First-principles data

At the HSEsol level, KNaNb2O6 (space group Pm) shows a calculated minimum direct band gap of 3.72 eV, a ρ of 4.63 g/cm^3 and a signed distance to the hull of all other phases (positive above) of 10 meV atom⁻¹. As measured, Na0.5K0.5NbO3 (alloy, Amm2) has a density of 4.46 g/cm³ (ceramic, hot pressed, 98.9% dense).
At the r²SCAN+rVV10 level, 1T-S2Ti shows a ρ of 3.21 g/cm^3, a signed distance to the hull of all other phases (positive above) of -28 meV atom⁻¹ and a cohesive energy (E_coh) of 5.20 eV per atom. In the lab, S2Ti (P-3m1) shows a density of 3.27 g/cm³ (C6) and a cohesive energy of 4.94 eV per atom (heats of formation).
At the r2SCAN meta-GGA level, B4Mn3MoW2 (space group Amm2) shows a G of 191 GPa and a Young's modulus of 463 GPa.
According to HSEsol, Se3TeZn4 (space group R3m) has a calculated E_gap of 1.4 eV.
At the r²SCAN+D4 level, Cl2Sc2Si (space group R-3m) shows a bulk modulus B0 of 28 GPa.
According to PBEsol+DMFT at 600 K with no U on the anions, paramagnetic, at long wavelengths, CaGe2MnO6 (space group C2/c) has a long-wavelength refractive index from DMFT of 1.95.
According to r²SCAN+rVV10, Se2Sn (space group R-3m) has a bulk modulus B0 of 31 GPa.
According to r2SCAN meta-GGA, the (010) surface of BaRhSn (space group Pnma) has a surface energy σ of 0.4 J m-2.
According to r²SCAN+rVV10, with independent particles, GdPdSi3 (space group I4mm) has a film k at 193 nm of 2.15 and a refractive index n of the film at 193 nm of 1.49.
At the an optimally tuned hybrid (PBE-based, with a spin-orbit correction) level, Ag2AlBSe4 (space group I-4) shows an offset of the lowest direct gap above the band gap, calculated with the optimally tuned hybrid of 0.00 eV.
According to HSE06 hybrid DFT, Bi2Ca4O9 (space group P-3c1) has a calculated minimum direct band gap of 3.21 eV.
According to HSE06 hybrid DFT, Ac3O6Tl (space group Cmc21) has a calculated minimum direct band gap of 3.07 eV and a calculated E_gap with SO coupling of 2.78 eV.
At the r²SCAN+U level, spinel CaFe2O4 shows a mean atomic volume of 12 Å³/atom.
At the r2SCAN meta-GGA level, maximum microcline (AlKO8Si3) shows a bulk modulus B0 of 64 GPa. When it is measured, the bulk modulus is 55 GPa (microcline, ultrasonic).
According to an optimally tuned hybrid (PBE-based), CdS (space group P63mc) has a tuned fraction of short-range exact exchange of 31.3 % and a mean-square spread of the Wannier orbital chosen for optimal tuning of 2.74 Å².
At the time-dependent r²SCAN level, MgMo2S8V2 (space group Imm2) shows a main peak position of the TDDFT energy-loss function of 22.1 eV.
At the r²SCAN+U level, Ge5K2Ni3O14 (space group P-1) shows a ρ of 4.55 g/cm^3 and a signed distance to the hull of all other phases (positive above) of 37 meV atom⁻¹.
At the HSE06 hybrid DFT level, Al2SbP (space group I-42d) shows a phonon thermal conductivity along a at room temperature from the BTE with HSE06 force constants of 32.76 W/m·K, a HSE06 phonon thermal conductivity in the b direction at room temperature from Boltzmann transport theory of 32.76 W/m·K, a κL along c at room temperature (HSE06, phonon BTE) of 30.35 W/m·K, a MFP below which phonons contribute 50% of κ_lat at room temperature (HSE06, BTE) of 580.0 nm, an average lattice thermal conductivity without isotope scattering at room temperature from the Boltzmann transport equation using HSE06 of 32.34 W/m·K and a fraction of the scattering of heat-carrying phonons arising from four-phonon (4ph) processes in an HSE06 Boltzmann transport calculation at room temperature of 7.1 %.
According to HSE06 hybrid DFT, CaGa2S4 (space group P21/c) has a formation energy of -1.2 eV per atom.
At the Boltzmann equation in r²SCAN, with Ti's mass set to 300 level, Nb3O6Ti (space group R-3) (temperature: 300, mass of: Ti, mass: 300.0) shows a directionally averaged κL at room temperature from the r2SCAN phonon BTE with one element's mass altered of 8.95 W/m·K, a maximum directional κL at room temperature from the r2SCAN phonon Boltzmann transport equation with one element's mass modified of 9.79 W/m·K, a minimum over directions of the lattice thermal conductivity κl at room temperature from r2SCAN Boltzmann transport with mass substitution on one element of 8.52 W/m·K, a lattice thermal conductivity anisotropy κ_max/κ_min at room temperature with one element's mass changed (BTE, r2SCAN) of 1.15, a r2SCAN BTE isotope-pure κph at room temperature, averaged over directions, with one element assigned a different mass of 9.03 W/m·K and a mean fractional linewidth ⟨Γ/ω⟩ at room temperature from the phonon BTE (r2SCAN, one element assigned a different mass) of 1.27 %.
At the Boltzmann equation in PET-MAD, on a structure that the potential relaxed and DFT didn't level, O6Pb2Pt (space group Pnnm) (temperature: 300) (remark: without scattering by electrons) shows a b-axis lattice thermal conductivity at room temperature (machine-learned interatomic potential, phonon BTE) of 5.42 W/m·K and a MLIP-based BTE lattice thermal conductivity along c at room temperature of 2.87 W/m·K.
At the HSE06 hybrid DFT level, CaO8P2Sr2 (space group R-3m) shows a magnetization M of 0.0 μB per atom.
According to r2SCAN meta-GGA, O3RaSi (space group R-3m) has a G of 85 GPa and a Young's modulus of 211 GPa.
According to Boltzmann equation in r²SCAN, Na2S3Sn (space group Cmc21) has an off-diagonal share of the lattice thermal conductivity at room temperature from r2SCAN Boltzmann transport of 18.08 %, a κL,max/κL,min at room temperature (r2SCAN, BTE) of 1.12, a smallest eigenvalue of the κL tensor at room temperature (r2SCAN-BTE) of 1.19 W/m·K, an average relative linewidth ⟨Γ/ω⟩ at room temperature from the r2SCAN phonon Boltzmann equation of 6.24 % and a lattice thermal conductivity (κxx + κyy + κzz)/3 at room temperature (r2SCAN, BTE) of 1.24 W/m·K.
At the r2SCAN meta-GGA level, Ni6SbZn (space group Fm-3m) shows an rms group velocity of electrons at the Fermi energy of 3.13 10⁵ m/s, a plasma energy along the a direction of 3.41 eV, a plasma frequency for light polarized along b of 3.41 eV and a c-axis plasma frequency of 3.41 eV.
According to GGA-PBEsol, CaO3Pt (space group Cmcm) (temperature: 300) has a lattice thermal conductivity κl parallel to c at room temperature from Boltzmann transport calculations with the PBEsol functional of 20.08 W/m·K.
According to HSE06 hybrid DFT, GeIn2Se (space group I-42d) has a calculated minimum direct band gap of 0.48 eV.
At the r2SCAN meta-GGA level, CuSbTe (space group Pmn21) shows a bulk modulus B0 of 63 GPa.
According to r2SCAN meta-GGA, the (111) facet of Al2BIr6 (space group Fm-3m) has a surface energy σ of 2.4 J m-2.
According to r2SCAN meta-GGA, P4Se5 (space group P21) has an electronic dielectric permittivity εel (r2SCAN meta-GGA) of 6.55.
At the r2SCAN meta-GGA level, CLi2N2 (space group I4/mmm) shows a κL along a at room temperature (BTE, r2SCAN) of 16.01 W/m·K, a component of the lattice thermal conductivity tensor along b at room temperature (DFT-r2SCAN, BTE) of 16.01 W/m·K, a κL along c at room temperature (r2SCAN-BTE) of 14.07 W/m·K, a phonon MFP at 50% of cumulative κL at room temperature from the Boltzmann transport equation with r2SCAN of 22.0 nm, a κL (avg., isotopically pure, 300 K, r2SCAN-BTE) of 15.62 W/m·K and a fractional four-phonon contribution to the inverse lifetime of heat-carrying phonons at room temperature from Boltzmann transport theory at the r2SCAN level of 34.0 %.
At the r²SCAN+rVV10 level, the (110) facet of AgBHg2Se4 (space group I-42m) shows a surface energy σ of 0.4 J m-2.